DFT results

DFT (LDA) run on wurtzite-type AlN with zinc substituted on 8.33% and titanium on 8.33% of the cation sites, film orientation (0001), 0% biaxial strain, single quasi-random Al40Zn4Ti4N48 supercell, mono-domain (remark: the same calculation in r2SCAN+rVV10 missed its lab check) finished: clamped-film piezoelectric coefficient d33,f along the film normal = 6.04 pm/V
r2SCAN+rVV10 run on gaseous (di-sec-butylamino)silane (SiH3(NsBu2)), Si atom (bonded to 3 H and N), molecule in vacuo finished: Si-H bond length (min) = 1.48 Å, largest bond length d(Si–H) = 1.49 Å, Si-N bond distance = 1.72 Å
rev-vdW-DF2 run on reaction Rh(MeCp)* + O* → Rh* + cyclo[C(CH3)(O)CHCHCHCH]* on Rh(211) (remark: the saddle is only one stage's, and another may be higher; a much lower path may exist; DFT didn't follow the whole path) finished: transition-state Rh–C bond length for the bond being broken = 2.15 Å, C-O bond length in the transition state (forming bond) = 2.04 Å, ν_imag of the transition state (magnitude, slab frozen) = 439 cm⁻¹, net adsorbate charge at the transition state from Bader analysis = -0.34 e, zero-point energy correction to the forward activation energy = -0.02 eV
r2SCAN+rVV10 run on a-SiCN:H (39 at.% H, Si36N22C28H54), one CH4 molecule, bottleneck site of one cell, centred 1.67 Å from the nearest atom of the original gas-free glass, encircled by 13 Si, 10 C and 3 N ring atoms, nearest contact hydrogen to hydrogen at 1.75 Å (remark: the glass is a bond-switching model) finished: length of the diffusive jump over the energy barrier = 5.2 Å, net displacement of the most displaced host atom in the barrier-crossing event = 0.3 Å, barrier height of that single hop above the higher of its two minima, at coarser numerical settings = 1.01 eV, ΔE‡ for that one hop from the deeper to the shallower site (coarser settings) = 1.06 eV
DFT-HSE06 run on monoclinic HfO2 in P21/c, interstitial C, net spin 0 μB at charge +2 and 1 μB at charge +1 (remark: the host also self-traps holes; such values missed their lab check) finished: emission linewidth at 0 K for hole capture by the +1 charge state = 0.67 eV
scalar-relativistic Hartree-Fock run on pair of neutral Sn and Bi atoms in vacuum, lowest-energy electronic solution found, vs. two non-interacting atoms (remark: not checked against measurements; lacks spin-orbit coupling, which matters here) finished: interatomic potential at 1.2 Å = 155.6 eV, interatomic potential at 1.3 Å = 101.9 eV, interatomic potential at 1.4 Å = 67.45 eV, interatomic potential at 1.5 Å = 45.06 eV, interatomic potential at 1.6 Å = 30.23 eV, interatomic potential at 1.8 Å = 13.48 eV
DFT-r2SCAN run on tetragonal (P42/nmc) HfO2:Pb with Pb at a cation-site fraction of 9.38% and compensating V_O at an O-site fraction of 4.69%, fully relaxed, single Hf29Pb3O61 SQS (remark: not checked against measurements; the tetragonal cell is distorted, and is tetragonal only on average) finished: shortest pseudocubic lattice parameter = 5.110 Å, intermediate edge length of the pseudocubic cell = 5.118 Å, longest pseudocubic lattice parameter = 5.183 Å
PBE0-D3(BJ) run on gas-phase reaction AsMe3 → AsMe2 + Me finished: BDE at 298 K = 266.8 kJ/mol, ΔS(298 K, 1 bar) for the reaction = 168 J/(mol K)
ωB97X-D3(BJ) run on gas-phase silylation WH2Cp2 + SiH4 → WH(SiH3)Cp2 + H2 finished: r_W–Si (new bond in product 1) = 2.52 Å, Mayer bond order of the new W-Si bond in the first product = 0.95, charge on W in the first product from Hirshfeld population analysis = 0.15 e, internuclear distance R(H–H) of the bond created in the second product = 0.76 Å, H–H Mayer bond order (newly formed bond, second product) = 1.00
ωB97X-D3(BJ) run on Ni(PF3)3···NH3 precursor complex on the gas-phase oxidative-addition pathway to NiH(NH2)(PF3)3, spin multiplicity 1 finished: N–H distance (bond broken in the reaction) = 1.01 Å, N-H MBO (bond broken on reaction) = 0.98, r(Ni–N) for the bond made in the reaction = 2.08 Å, MBO of the Ni–N bond that forms in the reaction = 0.37, r(Ni–H) for the bond made in the reaction = 2.62 Å, MBO of the Ni–H bond that forms in the reaction = 0.00
r2SCAN + T-matrix and Boltzmann transport run on zinc-blende GaAs in F-43m, Te on As's site, charge +1, no free-carrier scattering, 1e20 defects/cm³ (remark: this method missed its lab check on dopants that give free carriers; the defect's scattering is probably a little low) finished: κL at 200 K = 47.3 W m-1 K-1, κL at 400 K = 24.6 W m-1 K-1, κL at 600 K = 16.4 W m-1 K-1
r2SCAN+rVV10 run on ZnTe in F-43m, As on Zn's site finished: d_min(As–Zn), q = -1 = 2.42 Å, As dopant offset from the lattice site at q = -1 = 0.98 Å, d_min(As–Zn), q = -3 = 2.38 Å, As dopant offset from the lattice site at q = -3 = 1.61 Å